Within PBEsol on rescaled r2SCAN geometries, a single O atom inserted into amorphous Ta75Si25 (in one cell, at the highest saddle of the easiest endless path, with nearby atoms Ta 2.02, Ta 2.10, Ta 2.19, Ta 2.57 Å away, without zero-point energy) (remark: not checked against measurements; for H in metallic glasses such barriers are mostly above the measured ones; a learned potential made the glass) is found to have an Ea,perm (per atom, vs. triplet O2 gas) of -2.28 eV and an Ea for diffusion of 1.80 eV. a single N atom inserted into amorphous TiSi (in one cell, at the highest saddle of the easiest endless path, with nearby atoms Si 1.77, Ti 2.00, Ti 2.04, Ti 2.16, Ti 2.34 Å away, without zero-point energy) was studied in DFT-r2SCAN (remark: not checked against measurements; for H in metallic glasses such barriers are mostly above the measured ones; a learned potential made the glass), where its energy barrier to permeation per permeating atom measured from gas-phase N2 equals 0.04 eV and its Ea for diffusion equals 2.38 eV. Within PBEsol on rescaled r2SCAN geometries, an extra O atom in amorphous Ti35Si22N43 (mean over cells, without zero-point energy) (remark: not checked against measurements; for H in metallic glasses such barriers are mostly above the measured ones; a learned potential made the glass) is found to have an Ea,perm (per atom, vs. triplet O2 gas) of -2.01 eV. a single B atom inserted into amorphous MoN (in one cell, at the highest saddle of the easiest endless path, with nearby atoms N 1.43, N 1.45, Mo 2.09, Mo 2.31, Mo 2.40, Mo 2.45, Mo 2.61 Å away, without zero-point energy) was studied in DFT-r2SCAN (remark: not checked against measurements; the chain of hops may not join up in DFT; for H in metallic glasses such barriers are mostly above the measured ones; a learned potential made the glass), where its activation energy of permeation (per atom, from α-rhombohedral B) equals 2.07 eV and its Ea for diffusion equals 3.22 eV. a single O atom inserted into amorphous Ru37Ta37N26 (mean over cells, without zero-point energy) was studied in RPBE on rescaled r2SCAN geometries (remark: not checked against measurements; an unconverged hop may be higher; for H in metallic glasses such barriers are mostly above the measured ones; a learned potential made the glass), where its Ea,perm (per atom, vs. triplet O2 gas) equals -0.45 eV and its Ea for diffusion equals 2.27 eV. Within PBEsol on rescaled r2SCAN geometries, a single Cl atom inserted into amorphous Ti35Si22N43 (mean over cells, without zero-point energy) (remark: not checked against measurements; the chain of hops may not join up in DFT; for H in metallic glasses such barriers are mostly above the measured ones; a learned potential made the glass) is found to have an energy barrier to permeation per permeating atom measured from gas-phase Cl2 of 1.88 eV. Within RPBE on rescaled r2SCAN geometries, a single O atom inserted into amorphous W2C (in one cell, at the highest saddle of the easiest endless path, with nearby atoms W 1.95, W 1.99, W 2.07, W 2.38, W 2.47 Å away, without zero-point energy) (remark: not checked against measurements; for H in metallic glasses such barriers are mostly above the measured ones; a learned potential made the glass) is found to have an Ea,perm (per atom, vs. triplet O2 gas) of 0.77 eV and an Ea for diffusion of 2.12 eV. an extra N atom in amorphous Ta2N (in one cell, at the highest saddle of the easiest endless path, with nearby atoms Ta 1.99, Ta 2.13, Ta 2.17 Å away, without zero-point energy) was studied in DFT-r2SCAN (remark: not checked against measurements; exchange with the host's own atoms wasn't searched, and may be easier; for H in metallic glasses such barriers are mostly above the measured ones; a learned potential made the glass), where its energy barrier to permeation per permeating atom measured from gas-phase N2 equals 0.04 eV and its Ea for diffusion equals 2.40 eV. a single O atom inserted into amorphous TaC (in one cell, at the highest saddle of the easiest endless path, with nearby atoms Ta 1.89, Ta 2.03, C 2.30 Å away, without zero-point energy) was studied in RPBE on rescaled r2SCAN geometries (remark: not checked against measurements; for H in metallic glasses such barriers are mostly above the measured ones; a learned potential made the glass), where its Ea,perm (per atom, vs. triplet O2 gas) equals -0.14 eV. Within PBEsol on rescaled r2SCAN geometries, an extra C atom in amorphous W2N (in one cell, at the highest saddle of the easiest endless path, with nearby atoms W 1.97, W 2.05, W 2.13, W 2.13, W 2.13 Å away, without zero-point energy) (remark: not checked against measurements; for H in metallic glasses such barriers are mostly above the measured ones; a learned potential made the glass) is found to have an activation energy of permeation (per atom, from diamond) of 2.14 eV and an Ea for diffusion of 2.52 eV. Within DFT-r2SCAN, a single F atom inserted into amorphous Ti37Al27C36 (mean over cells, without zero-point energy) (remark: not checked against measurements; a cell of the glass isn't fully settled; for H in metallic glasses such barriers are mostly above the measured ones; a learned potential made the glass) is found to have an energy barrier to permeation per permeating atom measured from gas-phase F2 of -2.49 eV. a single B atom inserted into amorphous Ta2N (in one cell, at the highest saddle of the easiest endless path, with nearby atoms N 1.61, Ta 2.30, Ta 2.39, Ta 2.49, Ta 2.67, Ta 2.68 Å away, without zero-point energy) was studied in RPBE on rescaled r2SCAN geometries (remark: not checked against measurements; for H in metallic glasses such barriers are mostly above the measured ones; a learned potential made the glass), where its activation energy of permeation (per atom, from α-rhombohedral B) equals 1.42 eV and its Ea for diffusion equals 3.04 eV. Within RPBE on rescaled r2SCAN geometries, a single O atom inserted into amorphous Ti42Si8N50 (in one cell, at the highest saddle of the easiest endless path, with nearby atoms Ti 1.88, Ti 2.02, Si 2.25 Å away, without zero-point energy) (remark: not checked against measurements; for H in metallic glasses such barriers are mostly above the measured ones; a learned potential made the glass) is found to have an Ea,perm (per atom, vs. triplet O2 gas) of -1.39 eV and an Ea for diffusion of 2.76 eV. a single H atom inserted into amorphous Ti60Ni40 (in one cell, at the highest saddle of the easiest endless path, with nearby atoms Ni 1.62, Ti 1.91, Ti 1.95, Ti 2.05 Å away, without zero-point energy) was studied in PBEsol on rescaled r2SCAN geometries (remark: the same calculation in r2SCAN missed its lab check on diffusion barriers; for H in metallic glasses such barriers are mostly above the measured ones; a learned potential made the glass), where its energy barrier to permeation per permeating atom measured from gas-phase H2 equals -0.36 eV and its Ea for diffusion equals 0.56 eV. Within DFT-r2SCAN, a single O atom inserted into amorphous Ti37Al27C36 (in one cell, at the highest saddle of the easiest endless path, with nearby atoms Al 1.77, Al 1.78, Ti 2.12 Å away, without zero-point energy) (remark: not checked against measurements; for H in metallic glasses such barriers are mostly above the measured ones; a learned potential made the glass) is found to have an Ea,perm (per atom, vs. triplet O2 gas) of -3.02 eV and an Ea for diffusion of 1.50 eV. Within RPBE on rescaled r2SCAN geometries, an extra O atom in amorphous MoN (in one cell, at the highest saddle of the easiest endless path, with nearby atoms Mo 1.99, Mo 2.11, Mo 2.12, Mo 2.17 Å away, without zero-point energy) (remark: not checked against measurements; an unconverged hop may be higher; for H in metallic glasses such barriers are mostly above the measured ones; a learned potential made the glass) is found to have an Ea,perm (per atom, vs. triplet O2 gas) of -0.16 eV. a single H atom inserted into amorphous Ta4N5 (in one cell, at the highest saddle of the easiest endless path, with nearby atoms N 1.35, Ta 1.91, Ta 2.03 Å away, without zero-point energy) was studied in DFT-r2SCAN (remark: not checked against measurements; for H in metallic glasses such barriers are mostly above the measured ones; a learned potential made the glass), where its energy barrier to permeation per permeating atom measured from gas-phase H2 equals 1.45 eV and its Ea for diffusion equals 1.93 eV. a single O atom inserted into amorphous WN (in one cell, at the highest saddle of the easiest endless path, with nearby atoms W 2.02, W 2.10, W 2.16, W 2.28 Å away, without zero-point energy) was studied in DFT-r2SCAN (remark: not checked against measurements; one hop may have a higher saddle; an unconverged hop may be higher; for H in metallic glasses such barriers are mostly above the measured ones; a learned potential made the glass), where its Ea,perm (per atom, vs. triplet O2 gas) equals -0.03 eV and its Ea for diffusion equals 2.31 eV. a single O atom inserted into amorphous Ru72B28 (in one cell, at the highest saddle of the easiest endless path, with nearby atoms B 1.41, Ru 2.00, Ru 2.13, Ru 2.33, Ru 2.45 Å away, without zero-point energy) was studied in RPBE on rescaled r2SCAN geometries (remark: not checked against measurements; for H in metallic glasses such barriers are mostly above the measured ones; a learned potential made the glass), where its Ea,perm (per atom, vs. triplet O2 gas) equals 1.36 eV and its Ea for diffusion equals 1.49 eV. Within RPBE on rescaled r2SCAN geometries, a single F atom inserted into amorphous TaN (in one cell, at the highest saddle of the easiest endless path, with nearby atoms Ta 2.10, Ta 2.10, Ta 2.20, Ta 2.32 Å away, without zero-point energy) (remark: not checked against measurements; an unconverged hop may be higher; for H in metallic glasses such barriers are mostly above the measured ones; a learned potential made the glass) is found to have an energy barrier to permeation per permeating atom measured from gas-phase F2 of -0.31 eV and an Ea for diffusion of 2.59 eV. a single N atom inserted into amorphous WN (in one cell, at the highest saddle of the easiest endless path, with nearby atoms N 1.75, W 1.86, W 1.93 Å away, without zero-point energy) was studied in DFT-r2SCAN (remark: not checked against measurements; exchange with the host's own atoms wasn't searched, and may be easier; for H in metallic glasses such barriers are mostly above the measured ones; a learned potential made the glass), where its energy barrier to permeation per permeating atom measured from gas-phase N2 equals 2.10 eV and its Ea for diffusion equals 2.67 eV. Within PBEsol on rescaled r2SCAN geometries, a single N atom inserted into amorphous Ti37Al27C36 (in one cell, at the highest saddle of the easiest endless path, with nearby atoms Al 1.84, Ti 2.01, Al 2.08, Ti 2.47 Å away, without zero-point energy) (remark: not checked against measurements; for H in metallic glasses such barriers are mostly above the measured ones; a learned potential made the glass) is found to have an energy barrier to permeation per permeating atom measured from gas-phase N2 of -0.50 eV. Within RPBE on rescaled r2SCAN geometries, a single Cl atom inserted into amorphous Ta2N (in one cell, at the highest saddle of the easiest endless path, with nearby atoms Ta 2.37, Ta 2.37, Ta 2.37, Ta 2.38, Ta 2.63, Ta 2.78 Å away, without zero-point energy) (remark: not checked against measurements; a cell of the glass isn't fully settled; for H in metallic glasses such barriers are mostly above the measured ones; a learned potential made the glass) is found to have an energy barrier to permeation per permeating atom measured from gas-phase Cl2 of 3.11 eV and an Ea for diffusion of 3.43 eV. a single F atom inserted into amorphous Ta2N (in one cell, at the highest saddle of the easiest endless path, with nearby atoms Ta 2.08, Ta 2.10, Ta 2.12, N 2.38, Ta 2.54 Å away, without zero-point energy) was studied in PBEsol on rescaled r2SCAN geometries (remark: not checked against measurements; for H in metallic glasses such barriers are mostly above the measured ones; a learned potential made the glass), where its energy barrier to permeation per permeating atom measured from gas-phase F2 equals -0.68 eV. an extra N atom in amorphous W2N (in one cell, at the highest saddle of the easiest endless path, with nearby atoms W 1.91, W 1.92, W 2.00 Å away, without zero-point energy) was studied in PBEsol on rescaled r2SCAN geometries (remark: not checked against measurements; the glass itself settled at a saddle, which makes this unsure; exchange with the host's own atoms wasn't searched, and may be easier; for H in metallic glasses such barriers are mostly above the measured ones; a learned potential made the glass), where its energy barrier to permeation per permeating atom measured from gas-phase N2 equals 1.70 eV. an extra C atom in amorphous TiSi (in one cell, at the highest saddle of the easiest endless path, with nearby atoms Si 1.87, Si 1.93, Ti 2.01, Ti 2.05, Ti 2.39 Å away, without zero-point energy) was studied in RPBE on rescaled r2SCAN geometries (remark: not checked against measurements; for H in metallic glasses such barriers are mostly above the measured ones; a learned potential made the glass), where its activation energy of permeation (per atom, from diamond) equals 1.30 eV and its Ea for diffusion equals 2.12 eV. an extra O atom in amorphous Ru70Ta30 (in one cell, at the highest saddle of the easiest endless path, with nearby atoms Ta 2.00, Ru 2.03, Ru 2.07, Ta 2.55 Å away, without zero-point energy) was studied in PBEsol on rescaled r2SCAN geometries (remark: not checked against measurements; for H in metallic glasses such barriers are mostly above the measured ones; a learned potential made the glass), where its Ea,perm (per atom, vs. triplet O2 gas) equals -0.95 eV and its Ea for diffusion equals 1.99 eV.